When a Ga atom (bonded to 4 O at 1.80 to 1.85 Å) in In-Ga-Zn oxide (amorphous, 1:4:1 metal atomic ratio) (quenched sample no. 3, free of defects) is calculated with r²SCAN (remark: such values missed their lab check; a learned potential made the glass), the quadrupole coupling C_Q of ⁷¹Ga is -9.8 MHz and the field-gradient asymmetry η is 0.88. We ran optB88-vdW//rev-vdW-DF2 on the reaction SiH* → H* + Si* on Si-terminated Mo3Si(110) precovered with 14.8 Si per nm² (supercell area of 1.35 nm²) (remark: the same calculation in rev-vdW-DF2 missed its lab check on clean surfaces' barriers; the layer has a lower arrangement that the search missed) and found that its energy of the transition state less that on the clean surface, both relative to the gas is 1.07 eV. Measurements on ZnS (phase not stated) find a defect level above the valence band of 2.46 eV (for Ni, acceptor (-/0), substitutional on cation site). We ran DD-RSH-CAM on nickel at the zinc position (Ni_Zn) in cubic zinc(II) sulfide (remark: less sure for a partly filled d or f shell; this method missed its lab check) and found that its transition level above valence band (0/-1) is 3.89 eV and its transition level below conduction band (0/-1) is 0.20 eV. We ran HSE06 on r2SCAN geometries on O-substituted AlSb (F-43m, 3.12% O occupancy on the Sb site, 5.4×10²⁰ cm⁻³) (periodic charge-neutral dopants, lattice of the undoped crystal from vdW-corrected r2SCAN (rVV10), site point group 3m, no spin-orbit coupling) (remark: not checked against measurements; other states lie between the host-like edges) and found that its theoretical change in the band gap on doping (between the host-like band edges) is 0.060 eV and its theoretical gap between the doped cell's filled and empty bands (at the sampled k-points) is 0.325 eV. When the decomposition of surface-bound CH₃OH to surface-bound CH₂OH and H on Ir(211) with 1.8 coadsorbed CH₂CHCH₂ per nm² (supercell area of 1.09 nm²) is calculated with harmonic transition-state theory on RPBE//rev-vdW-DF2 (remark: any barrier to entering the layer is left out), the log10 of the reaction probability per collision from the gas (300 °C, if the layer doesn't block it) is -8.8. When O vacancy in amorphous Ga–Zn–O with a cation ratio Ga:Zn of 1:5 is calculated with DD-PBE0 (remark: a learned potential made the glass; not checked against measurements), the standard deviation over sites of the lowest single-hop barrier (charge +2, the vacancy moves) is 0.37 eV. We ran r2SCAN ΔSCF on r2SCAN+rVV10 geometries on an F atom (in F5W; bonded to W; F-W 1.85 Å; one of 3 alike) of reacted WF6 (split into F5W (on Ge and Si) and F (on Si)) on (100)-oriented Si₀.₅Ge₀.₅ with a bare surface (tilted dimers, p(2×2) superstructure) (at a coverage of 0.82/nm²) (remark: not checked against measurements; one random arrangement of the alloy; other products may be lower) and found that its initial-state part of the F 1s shift (relative to F bonded to W in gaseous WF6) is -0.69 eV. We ran r2SCAN+rVV10 on the band of the O-H stretch of OH bonded to Si (2 modes per cell) at the reacting site before the step O-H* + SiMe3(NEt2) → O-SiMe2(NEt2)* + CH4 on amorphous SiO₂ surface carrying 4.1 × 10¹⁴ OH/cm² (1.5 nm² surface cell) (remark: such values missed their lab check in r2SCAN+rVV10; one small patch, and a learned potential made the glass) and found that its harmonic wavenumber (intensity-weighted mean) is 3843 cm-1, its anharmonic wavenumber (Morse estimate) is 3657 cm-1 and its harmonic wavenumber with D in place of H is 2799 cm-1.